clean (010)-oriented NiSi surface (Pnma convention, b shorter than a and c), surface Ni atom (bonded to 4 Si, and to Cl of the adsorbate; 0.2 Å above the adsorbate-free surface's top heavy atom) beside intact adsorbed SiH3Cl, coverage 0.89 per nm² / r2SCAN ΔSCF on r2SCAN+rVV10 geometries (remark: its lab check passed, but had no case like this; the thin slab distorts; the surface is metastable, as it has a lower form; partly dissociated, with a bond stretched by over 18%; its calibration, in a metal, may not carry over; at best metastable, as a reacted form is lower) / core-level Ni 2p3/2 binding energy (from the Fermi level, calibrated to one measured line): 852.92 eV
bare NiAl (110) substrate, surface Ni atom (bonded to 6 Al and 4 Ni, and to Si of the adsorbate; 0.2 Å below the adsorbate-free surface's top heavy atom) beside intact adsorbed SiF4, coverage 1.08 per nm² / RPBE ΔSCF on r2SCAN+rVV10 geometries (remark: its lab check passed, but had no case like this; partly dissociated, with a bond stretched by over 18%) / core-level Ni 2p3/2 binding energy (from the Fermi level, calibrated to one measured line): 853.31 eV / core-level Ni 2p3/2 binding-energy shift (relative to the substrate's own line): 0.44 eV